[evGW0@r2SCAN] Al4InPSb4 (I-4), at 1 GPa: calculated minimum direct band gap = 2.100 eV
[r2SCAN+D4] C14H16Cl2N2O6 (P-1), +2.4% biaxial strain in the (100) plane, other dimensions held (remark: doubtful: the result may have an error that comes from the set-up or the analysis): harmonic mean of the directional hole effective masses = 5.725 m₀
[PBEsol] KLiNaNiO2 (I-4m2) (remark: without LO-TO splitting): ω_max(Γ) = 669 1/cm
[GFN1-xTB (tight binding)] AsGa3In2P4 (R3m): mean atomic volume = 23.9 Å^3/atom
[SevenNet-l3i5 (machine-learned potential)] CoIn2Mg2PdZr2 (P-4m2) (remark: doubtful: it relaxed to a cell whose proportions differ from the given one's by over 8%): lowest ω_opt(Γ) (< 0 if imaginary) = -31.48 1/cm
[HSE06] CdCs4Sn2Zn (C2/m): calculated minimum direct band gap = 0.861 eV
[MACE-MPA-0 (machine-learned potential)] N5VW3 (Cm) (remark: doubtful: it relaxed to a cell whose proportions differ from the given one's by over 8%): E_form = -0.46 eV/atom
[MS0] GeTiSe3 (R-3) (remark: doubtful: it includes the strain energy of another functional's geometry): E_form = -0.72 eV/atom
[HSE06] B4Fe4PdPt (P4/m), spins alternating (001) planes: calculated electronic band gap = 0.00 eV
[BEEF-vdW] AlCu3Ti (R3m), R3m order with 57% unlike pairs: total magnetic moment per atom = 0.06 μB per atom
[HSE06+D3] CO2 (carbon dioxide) (P42/mnm), at 0.5 GPa (remark: doubtful): harmonic mean of the directional hole effective masses = 3.073 m₀
[HSE06] Cu2CdGeS4 (C2): ρ = 4.528 g cm⁻³, average nearest-neighbor distance = 2.301 angstrom [observed: Cu2CdGeS4 (orthorhombic, Pmn21): density = 4.6067 g/cm³ (X-ray density)]